Simulation summary

compound & theory & result \\
\hline
gas-phase reaction Zn(C2H5)F → ZnHF + C2H4 & PBE0-D3(BJ) & magnitude of the transition state's imaginary frequency 847 cm-1; C-H distance in the transition state (breaking bond) 1.676 Å; Zn-C distance in the transition state (breaking bond) 2.056 Å; Zn-H distance in the transition state (forming bond) 1.664 Å \\
gas-phase reaction V(NEt2)4 → V(NHEt)(NEt2)3 + C2H4 & PBE0-D3(BJ) & magnitude of the transition state's imaginary frequency 815 cm-1; C-H distance in the transition state (breaking bond) 1.735 Å; N-C distance in the transition state (breaking bond) 1.535 Å; N-H distance in the transition state (forming bond) 1.139 Å \\
the gas-phase reaction V(OtBu)4 + H2O → V(OH)(OtBu)3 + tBuOH & PBE0-D3(BJ) & magnitude of the transition state's imaginary frequency 439 cm-1; O-H distance in the transition state (breaking bond) 1.318 Å; V-O distance in the transition state (breaking bond) 2.050 Å; O-H distance in the transition state (forming bond) 1.102 Å; V-O distance in the transition state (forming bond) 2.066 Å \\
the gas-phase reaction Ni(CH2CHCH2)2 → Ni + CH2CHCH2CH2CHCH2 & PBE0-D3(BJ) & magnitude of the transition state's imaginary frequency 339 cm-1; Ni-C distance in the transition state (breaking bond) 2.117 Å; C-C distance in the transition state (forming bond) 1.881 Å \\